{"compound": "thermal-mode ALD Rh on Rh(111) (precursor: RhF₆, co-reactant: CH₃OH)", "system": "doses: 10 Pa for 2 s then 100 Pa for 10 s, with 5 s purges", "method": "a mean-field microkinetic model on r2SCAN+rVV10//rev-vdW-DF2 (worse than guessing on published processes)", "remark": "this model missed its lab check; saturation is unsure, as dense layers rebuild the surface; the slab's lower magnetic state isn't used; no growth of Rh; that may be false, as this functional puts deposition too far uphill; a gap in growth may be false, as a full layer can jam in the model", "net growth per cycle of rhodium at a deposition temperature of 300 °C [atoms/nm²]": 0.00}
{"compound": "thermal ALD of RhSi on Si-terminated MnP-type RhSi(011) (axes b < a < c) from RhCp(CO)2, then SiH2I2", "system": "doses: 10 Pa for 2 s then 100 Pa for 10 s, with 5 s purges", "method": "a mean-field microkinetic model on RPBE//rev-vdW-DF2 (worse than guessing on published processes)", "remark": "this model missed its lab check; the model has no sink for the precursor's carbon, so any that stays limits growth; some by-products' volatility is assumed; no growth of RhSi, with solid C favoured; that may be false, as this functional puts deposition too far uphill; not yet steady", "net growth per cycle of rhodium at a deposition temperature of 400 °C [atoms/nm²]": 0.026, "net growth per cycle of silicon at a deposition temperature of 400 °C [atoms/nm²]": 0.028}